Simulation summary

Q: What does r2SCAN+rVV10 give for monoclinic (P21/c) ZrO2 with N on 1.56% of the anion sites and Cl on 1.56% of the anion sites (stress-free, Zr32O62NCl cell) (remark: not checked against measurements)?
A: The energy relative to the polar orthorhombic Pca2_1 phase is -38.9 meV per formula unit.

Q: What does PBEsol give for Al,Ti-codoped m-Hf0.5Zr0.5O2 (P21/c), 6.25% Al and 3.12% Ti per cation site, compensating V_O on 1.56% of O sites (unstressed, disorder represented by a single Zr15Hf14Al2TiO63 quasirandom cell) (remark: not checked against measurements)?
A: The energy relative to the polar orthorhombic Pca2_1 phase is -46.2 meV per formula unit.

Task: estimate the r2SCAN result for lanthanum and phosphorus co-doped Hf0.5Zr0.5O2, antipolar orthorhombic phase (Pbca), at 3.12% and 3.12% of cation sites, respectively (unstressed, disorder represented by a single Hf15Zr15LaPO64 quasirandom cell) (remark: not checked against measurements).
Answer: energy relative to the polar orthorhombic Pca2_1 phase 9.3 meV per formula unit

Task: estimate the LDA result for Ga/P co-doped tetragonal Hf0.5Zr0.5O2 (P42/nmc) with 3.12% Ga and 3.12% P on the cation sites (unstressed, disorder represented by a single Hf15Zr15GaPO64 quasirandom cell) (remark: the same calculation in r2SCAN+rVV10 missed its lab check).
Answer: energy relative to the polar orthorhombic Pca2_1 phase -39.3 meV per formula unit